According to HSEsol, ZnTe (P42/mnm) has a calculated band gap of 2.33 eV. Measurements on ZnTe (sphalerite, F-43m) find a band gap of 2.2 eV.
According to r2SCAN+D4, orthorhombic LiZnTeCl (No. 29) has a calculated band gap of 3.12 eV.
According to HSE06 hybrid DFT, Cs3AgSn4 (Imm2) has a calculated band gap of 1.02 eV.
At the DFT (PBE) level, tetragonal Ba2Cr2V3O9 (No. 123) shows a calculated band gap of 0.00 eV.
At the HSE06 hybrid DFT level, hexagonal CaCuSb (No. 194) shows a calculated band gap of 0.31 eV.
According to HSE06 hybrid DFT, tetragonal ordered LiMg0.5Zn0.5As (No. 115) has a calculated band gap of 1.80 eV.
At the HSE06 hybrid DFT level, trigonal MgTiS2Cl2 (No. 164) shows a calculated band gap of 1.10 eV.
At the DD-r2SCANH with spin-orbit coupling level, triclinic KBiP2O7 (No. 1) shows a calculated band gap of 6.82 eV.
According to PBE0, tetragonal Li2ZnHfO4 (No. 119) has a calculated band gap of 5.28 eV.
At the HSE06 hybrid DFT level, hexagonal Na3VCl6 (No. 193) shows a calculated band gap of 3.09 eV.
At the r2SCAN meta-GGA level, tetragonal Sr2Mn2OSe2F2 (No. 139) shows a calculated band gap of 1.45 eV.
According to r2SCAN meta-GGA, tetragonal RbKCeTaO5 (No. 129) has a calculated band gap of 0.73 eV.
According to DFT (PBE), orthorhombic ErPt2Si (No. 62) (remark: 4f levels left out) has a calculated band gap of 0.00 eV.
At the r2SCAN+rVV10 level, trigonal Cs3SbS2F4 (No. 156) shows a calculated band gap of 2.01 eV.
According to r2SCAN+U+rVV10, rhombohedral Cs2MnPdCl6 (No. 166) has a calculated band gap of 1.06 eV.
At the r2SCAN meta-GGA level, tetragonal Zr3OsC (No. 123) shows a calculated band gap of 0.00 eV.
According to HSE06 hybrid DFT, orthorhombic KBi2CuS4 (No. 36) has a calculated band gap of 1.41 eV.
At the HSEsol level, monoclinic SiPN (No. 6) shows a calculated band gap of 1.30 eV.
According to HSE06 hybrid DFT, orthorhombic LiPbF3 (No. 62) has a calculated band gap of 5.41 eV.
At the r2SCAN+rVV10 level, monoclinic Ni2VSe4 (No. 12) shows a calculated band gap of 0.00 eV.
According to r2SCAN+rVV10, hexagonal Sr2SbI (No. 194) has a calculated band gap of 1.06 eV.
According to r2SCAN+rVV10, rhombohedral BaPt(BO3)2 (No. 148) has a calculated band gap of 2.63 eV.
According to HSE06 hybrid DFT, Hg2Sb2O7 pyrochlore has a calculated band gap of 1.48 eV.
According to r2SCAN+D4, triclinic (As4S4)(NH3)2 (No. 1) has a calculated band gap of 2.26 eV.
According to r2SCAN meta-GGA, cubic PtCd2Zn2 (No. 224) has a calculated band gap of 0.00 eV.
According to HSE06 hybrid DFT, Rb2CuScF6 (Fm-3m) has a calculated band gap of 3.84 eV.
According to HSE06 hybrid DFT, rhombohedral TlAl3Te5 (No. 160) has a calculated band gap of 1.66 eV.
At the an optimally tuned hybrid with spin-orbit coupling level, KTlS2 (I4/mcm) shows a calculated band gap of 2.85 eV.
According to HSE06 hybrid DFT, AgBiSCl2 (Cmcm) has a calculated band gap of 2.01 eV.
According to HSE06 hybrid DFT, Tl2HfF6 (P-62m) has a calculated band gap of 3.90 eV.
At the GW (G0W0@HSE06) level, cubic Ca3SbCl3 (No. 221) shows a calculated band gap of 3.99 eV.
According to r2SCAN meta-GGA, orthorhombic ThNi3Ir2 (No. 65) has a calculated band gap of 0.00 eV.